Q: What does r2SCAN give for the point defect Au_Fe in FeRh6Pt (P4/mmm) (1-in-4 replacement) (remark: doubtful)?
A: The ΔE_sub is 1.03 eV.

Q: What does r2SCAN give for N substituting for O (3-fold site) in MgNi4O8 (R-3m) (1 in 16) (remark: not the ground state)?
A: The ΔE_sub is 3.49 eV.

Q: What does PBEsol give for Sr substituting for Mo in MoP (P3m1) (1 in 18) (remark: doubtful)?
A: The ΔE_sub is 3.49 eV.

Q: What does r2SCAN-L give for the point defect Cd_Zn in ordered Mg0.75Zn0.25O (Imm2) (1-in-4 replacement) (remark: doubtful: it includes the strain energy of another functional's geometry)?
A: The ΔE_sub is 1.31 eV.

Q: What does HSE06 give for the point defect Cl_Se (site 2 of 10) in a sheet of ordered Hf0.6Zr0.2Ti0.2Se2 (1-in-20 replacement) (remark: doubtful: it includes the strain energy of another functional's geometry)?
A: The ΔE_sub is -0.30 eV.

Q: What does r2SCAN give for the point defect Cl_F (site 3 of 3) in Cs3CuF6 (P-1) (1-in-18 replacement) (remark: doubtful: it includes the strain energy of another functional's geometry)?
A: The ΔE_sub is 1.83 eV.

Q: What does PET-OMAD-S (machine-learned potential) give for the point defect Bi_Ta (7-fold site) in Ta3B4 (Immm) (1-in-15 replacement)?
A: The ΔE_sub is 7.39 eV.

Task: estimate the OFR2 result for the point defect S_P in BaPdP (P2_13) (1-in-16 replacement) (remark: doubtful: it includes the strain energy of another functional's geometry).
Answer: ΔE_sub -0.58 eV

Task: estimate the r2SCAN result for the point defect Hf_Sb in SbFeO2F2 (C2/c) (1-in-6 replacement) (remark: doubtful: two programs disagree under PBEsol).
Answer: ΔE_sub -4.90 eV

Q: What does LDA give for the point defect Ga_Zn (site 1 of 2) in ordered Mg0.25Hg0.25Zn0.5Te (I-4) (1-in-8 replacement) (remark: doubtful: it includes the strain energy of another functional's geometry)?
A: The ΔE_sub is 0.73 eV.

Q: What does r2SCAN give for the point defect Cd_Cu (site 3 of 3) in Cu2C3S3 (P-1) (1-in-8 replacement)?
A: The ΔE_sub is -0.36 eV.

Q: What does r2SCAN give for W substituting for Ta (site 4 of 5) in Ta7Mo (Pmmm) (1 in 28)?
A: The ΔE_sub is -0.07 eV.

Task: estimate the PET-OMat-S+D3(BJ) (machine-learned potential) result for the point defect Pb_In in LiInSi2O6 pyroxene (1-in-4 replacement).
Answer: ΔE_sub 2.55 eV

Q: What does TM give for the point defect In_Li in ferroelectric LiNbO3 (R3c) (1-in-8 replacement) (remark: doubtful: it includes the strain energy of another functional's geometry)?
A: The ΔE_sub is 4.31 eV.

Q: What does PBEsol give for Ga substituting for Al (site 2 of 3) in Ru6Al5P (C2/m) (1 in 10)?
A: The ΔE_sub is 0.75 eV.

Task: estimate the r2SCAN result for the point defect Zn_Mg (site 1 of 3) in Mg3Cd3S4Te2 (Cm) (1-in-9 replacement).
Answer: ΔE_sub 1.48 eV

Task: estimate the r2SCAN result for C substituting for O in Zn2SiO4 (I-42d) (1 in 16).
Answer: ΔE_sub 7.63 eV

Q: What does PBEsol give for the point defect Ga_Ge in TiGeN2O (Cc) (1-in-6 replacement)?
A: The ΔE_sub is 1.34 eV.

Q: What does r2SCAN give for the point defect Y_Ca (16-fold site) in Ca3Au2Ga7 (C2/m) (1-in-9 replacement)?
A: The ΔE_sub is -0.51 eV.

Q: What does mBEEF give for the point defect In_Sb in Sc3Hf2Sb3 (P6_3/mcm) (1-in-12 replacement) (remark: doubtful: it includes the strain energy of another functional's geometry)?
A: The ΔE_sub is 1.10 eV.

Q: What does SevenNet-l3i5 (machine-learned potential) give for the point defect Mg_Zr in 1T-ZrTe2 (P-3m1) (1-in-9 replacement) (remark: doubtful: it includes the strain energy of another functional's geometry)?
A: The ΔE_sub is 1.25 eV.

Q: What does SevenNet-l3i5 (machine-learned potential) give for the point defect Hf_Zr in Zr2FeAl3 (R-3m) (1-in-8 replacement)?
A: The ΔE_sub is 0.09 eV.

Q: What does HSE06 give for the point defect Fe_Rh (site 1 of 4) in Rh8Pt3 (C2/m) (1-in-24 replacement) (remark: doubtful: it includes the strain energy of another functional's geometry)?
A: The ΔE_sub is -2.37 eV.

Q: What does r2SCAN+D3(BJ) give for the point defect N_O in NaO (P6_3/mmc) (1-in-16 replacement)?
A: The ΔE_sub is 3.48 eV.

Task: estimate the PET-MAD-S 1.6 (machine-learned potential) result for the point defect In_Au (site 2 of 3) in BaAu12 (C2/m) (1-in-24 replacement).
Answer: ΔE_sub -0.42 eV

Task: estimate the SOGGA result for the point defect P_N in Zr3GaN2 (P6_3/mmc) (1-in-12 replacement) (remark: doubtful: it includes the strain energy of another functional's geometry).
Answer: ΔE_sub 2.51 eV

Q: What does HSE06 give for the point defect Mo_W in WAl5 (P6_322) (1-in-6 replacement)?
A: The ΔE_sub is -0.54 eV.

Q: What does r2SCAN+D3(BJ)-ATM+SOC give for Na substituting for Mg in MgAuCuO4 (Imma) (1 in 4) (remark: doubtful: it includes the strain energy of another functional's geometry)?
A: The ΔE_sub is 3.39 eV.

Q: What does HSE06 give for Sr substituting for Ba (18-fold site) in Ba3Ga5 (P63/mmc) (1 in 12)?
A: The ΔE_sub is 0.29 eV.

Task: estimate the r2SCAN result for the point defect C_N in Hf2InN (R-3m) (1-in-7 replacement).
Answer: ΔE_sub 0.91 eV

Task: estimate the r2SCAN result for the point defect Ta_Ti (next to 9 Pd and 5 Ti) in Ti3Pd5 (P4/mmm) (1-in-12 replacement).
Answer: ΔE_sub 0.90 eV

Q: What does PBEsol give for the point defect Sn_Ge in Cu7Ge (Fm-3m) (1-in-4 replacement)?
A: The ΔE_sub is 0.35 eV.